formula; space group; method; remark; result
V4Mo2O13; P1; r²SCAN+U; -; E_f -2.18 eV per atom
rhombohedral InAl2TiO6; R-3; r²SCAN+U; -; "density 4.36 g/cc; E_hull (compound itself excluded from the hull) 57 meV per atom"
rhombohedral LaNi6Cr7O18(02-21) slab; R-3; r²SCAN; may be polar; surface energy per unit area 1.58 J m⁻²
tetragonal Sr5Sn2Ge; I4/mcm; r²SCAN; the magnetic order is undecided; "maximum on-site magnetic moment 0.07 μ_B; magnetization 0.01 T; magnitude of the spin polarisation of the Fermi-level density of states 30 %"